Bi2Sb2SeSTe4, 2D slab by SevenNet-0+D3(BJ) (machine-learned potential) (remark: doubtful: the cell and its end members may not have kept one structure) -> E_mix (reference: BiSbSeTe2 and BiSbSTe2 sheets of the same type) 0.106 meV atom⁻¹